Simulation summary

Formula; Symmetry; Case; Method; Result
Sc8C2O; No. 12; (110) slab, 11.2 Å film; r2SCAN; "average nearest-neighbor distance 2.198 Å; film thickness measured between the outermost atomic centers 10.03 Å; min. internuclear distance 2.115 Å"
PtNi2Si3; No. 160; (11-20) slab, 7.4 Å film; r2SCAN; "average nearest-neighbor distance 2.282 Å; min. internuclear distance 2.198 Å"
PtV2S6; C2/m; sheet, 2 layers; r2SCAN+D3(BJ); "average nearest-neighbor distance 2.342 Å; z_max − z_min of the atomic positions 9.257 Å; average spacing between adjacent layers 5.755 Å"
1T-TiSSe; P3m1; sheet, 3 layers; r2SCAN+D3(BJ); "average nearest-neighbor distance 2.458 Å; z_max − z_min of the atomic positions 14.76 Å; average spacing between adjacent layers 5.915 Å"
ScAgAs2; -; (101) film, about 11 Å thick (on the ordered crystal's own axes), with Pd for the outermost Ag; PBEsol; "average nearest-neighbor distance 2.616 Å; z_max − z_min of the atomic positions 9.689 Å; dNN between a substituted site and the rest of the film 2.416 Å"
Ti4AuGaC2; No. 187; (11-20) slab, 7.6 Å film; r2SCAN; "average nearest-neighbor distance 2.221 Å; film thickness measured between the outermost atomic centers 6.569 Å; min. internuclear distance 2.011 Å"
Ni2CuAl2; No. 156; (11-20) slab, 5.9 Å film; r2SCAN; "average nearest-neighbor distance 2.372 Å; film thickness measured between the outermost atomic centers 4.017 Å; min. internuclear distance 2.312 Å"
Sr5Ca2; No. 15; (001) slab, 5.3 Å film; PBEsol; "average nearest-neighbor distance 3.720 Å; film thickness measured between the outermost atomic centers 4.757 Å; min. internuclear distance 3.671 Å"